First-principles data

[RPBE on rescaled rev-vdW-DF2 geometries] In_Ru in RuAl(100) (Al-terminated, site depth 4.3 Å) (remark: the same calculation in rev-vdW-DF2 missed its lab check on pure metals): E_form(In_Ru) with respect to InH3(g) − 3/2 H2(g) and solid Ru = -0.48 eV
[r2SCAN+rVV10] hydroxylated α-Al2O3(0001), with 5.1 terminal OH and 5.1 bridging OH per nm², reaction O-H* + SiMe3(NMe2) → O-SiMe3* + HNMe2 (first ligand exchange), 1.37 nm² cell: ΔZPE‡ (transition state minus adsorbed state) = -0.04 eV, zero-point correction to ETS, with the separated reactants as the zero of energy = -0.03 eV, zero-point vibrational contribution to ΔE_ads in the pre-reaction state = 0.02 eV, zero-point vibrational contribution to the energy of reaction, from isolated reactants to isolated products = 0.07 eV
[r2SCAN+rVV10] polar orthorhombic (Pca21) ZrO2 with Fe on 18.8% of the cation sites and compensating vacancies on 4.69% of the O sites, stress-free, one quasi-random Zr26Fe6O61 cell: mean qB(Fe) = 1.85 e, mean qB(Zr) = 2.68 e, mean qB(O) = -1.32 e
[DFT (r2SCAN)] amorphous phase of In-Ga-Zn-O with 2:1:1 cation stoichiometry, O atom (bonded to 3 In and 1 Ga at 1.93 to 2.26 Å), defect-free, quenched sample 6 (remark: such values missed their lab check; a learned potential made the glass): C_Q(¹⁷O) = 1.71 MHz, quadrupolar asymmetry parameter ηQ = 0.31